Calculations on the Na1 Rh1 S2 (11-20) surface (space group P-3m1, No. 164) (10.8 Å film) with BEEF-vdW yield an ionization energy of 4.97 eV. Calculations on the F6 Sr1 V1 Zn1 (11-20) surface (space group P312, No. 149) (8.1 Å film) with vdW-DF-cx yield an ionization energy of 3.08 eV. Calculations on the Ag2 Ba1 Se2 Si1 Te2 (100) surface (space group C2, No. 5) (7.3 Å film) with DFT-PBEsol yield an ionization energy of 5.07 eV. Calculations on the Ga1 O2 Tl1 (010) surface (space group Ima2, No. 46) (4.0 Å film) with DFT-r2SCAN yield an ionization energy of 5.63 eV.